Relaxed structures from a DFT study of one P atom on free-standing monolayer 1H-MoS2 with two S vacancies, one in each face and as close as they can be

They can include metastable forms, forms that only their symmetry keeps from distorting, and reference structures, such as a clean host or a free molecule. Many lattices were held, and may come from another functional. Learned potentials proposed many of the starting structures, and made any amorphous part.

A sheet (27 Mo, 1 P and 52 S atoms, net moment 1 μB), relaxed in r2SCAN+rVV10:
80
Lattice="14.2902 8.2505 0 -14.2902 8.2505 0 0 0 17" pbc="T T F"
S -4.76 2.747 6.919
S 4.758 2.748 6.919
S -9.566 5.522 6.942
S -6.364 5.503 6.91
S -3.172 5.491 6.912
S -0.001 5.456 6.942
S 3.169 5.492 6.913
S 6.361 5.504 6.91
S 9.564 5.522 6.942
S -1.586 8.239 6.91
S 1.584 8.239 6.91
S -7.95 8.25 6.912
S -4.764 8.25 6.905
S 4.762 8.25 6.905
S 7.948 8.25 6.912
S -6.343 11.008 6.91
S -3.171 11.009 6.912
S -0.001 11.005 6.919
S 3.169 11.009 6.912
S 6.342 11.009 6.911
S -1.555 2.7 6.961
S 1.552 2.7 6.961
S -11.177 8.245 6.962
S 11.174 8.245 6.961
S -1.563 13.805 6.961
S 1.56 13.806 6.961
Mo -0.002 3.632 8.528
Mo -6.358 3.67 8.469
Mo -3.176 3.667 8.482
Mo 3.175 3.668 8.482
Mo 6.356 3.67 8.469
Mo -7.946 6.422 8.477
Mo -4.767 6.416 8.465
Mo -1.591 6.409 8.477
Mo 1.588 6.408 8.477
Mo 4.765 6.416 8.465
Mo 7.944 6.422 8.477
Mo 11.143 6.434 8.528
Mo -9.528 9.166 8.482
Mo -6.351 9.169 8.465
Mo -3.175 9.166 8.465
Mo -0.002 9.16 8.469
Mo 3.173 9.166 8.465
Mo 6.35 9.169 8.465
Mo 9.525 9.166 8.482
Mo -4.756 11.92 8.476
Mo -1.59 11.917 8.482
Mo 1.587 11.917 8.482
Mo 4.754 11.919 8.477
Mo 3.144 14.684 8.528
Mo -1.612 0.93 8.568
Mo 1.609 0.93 8.569
Mo -0.001 14.64 8.569
S -4.776 2.756 10.031
S 4.774 2.757 10.031
S -9.525 5.498 10.047
S -6.354 5.503 10.028
S -3.186 5.505 10.034
S -0.002 5.503 10.047
S 3.183 5.506 10.034
S 6.352 5.503 10.028
S 9.523 5.498 10.046
S -1.591 8.248 10.028
S 1.588 8.248 10.028
S 4.763 8.25 10.022
P 14.288 8.25 9.993
S -7.931 8.255 10.034
S -4.764 8.25 10.021
S 7.93 8.255 10.034
S -6.349 11 10.028
S -3.177 10.99 10.034
S -0.002 10.987 10.031
S 3.174 10.99 10.035
S 6.347 11 10.029
S -1.623 2.757 10.095
S 1.621 2.757 10.095
S -11.093 8.276 10.095
S 11.091 8.276 10.095
S -1.578 13.717 10.095
S 1.574 13.718 10.095
